DFT results

Calculations on the Ag₂Ca₃Ge₄ (010) surface in C2/m, monoclinic (4.4 Å film) with HSE06 yield a vacuum work function of 3.5 eV.

Calculations on a two-dimensional (2D) nanosheet of NiIrSe₄ in C2/m, monoclinic (2 layers) with HSE06+D3(BJ) yield a vacuum work function of 5.6 eV.

Calculations on a (110) film of MgY2Sc (about 7 Å thick) with r2SCAN yield a vacuum work function of 3.1 eV.

Calculations on a film with its surfaces parallel to the (001) planes of NiRuSi (about 10 Å thick (on the ordered crystal's own axes), with Co for the outermost Ni) with HISS (remark: doubtful) yield a vacuum work function of 4.5 eV.

Calculations on the ruthenium (11-20) surface in R-3m, rhombohedral (5.4 Å film) with SG4 yield a vacuum work function of 4.4 eV. Measurements on Ru (hcp, P63/mmc) find a work function of 4.71 eV (298 K).

Calculations on the ordered Y₂AgIn₀.₅Ga₀.₅ (11-20) surface in R-3m, rhombohedral (7.7 Å film) with r2SCAN yield a vacuum work function of 3.7 eV.

With r2SCAN, we obtain for the Pd₈Ti (001) surface in I4/mmm, tetragonal (5.8 Å film) a vacuum work function of 4.8 eV.

Calculations on the CoMn₂Cr (110) surface in P4/mmm, tetragonal (6.0 Å film) with r2SCAN (remark: doubtful) yield a vacuum work function of 4.7 eV.

Calculations on the AlCoTi (100) surface in I4mm, tetragonal (4.2 Å film) with BEEF-vdW yield a vacuum work function of 4.0 eV.

With HSE06, we obtain for the ordered Zr₀.₅Ti₀.₅Fe (110) surface in P4/mmm, tetragonal (8.5 Å film) a vacuum work function of 4.3 eV.

Calculations on the (11-20) surface of La2RhAs2 in P63/mmc (4.2 Å film) with PBEsol yield a vacuum work function of 3.7 eV.

Calculations on a film with its surfaces parallel to the (101) planes of GaPt₃ (about 9 Å thick, with Pd for the outermost Pt) with EV93 yield a vacuum work function of 4.2 eV.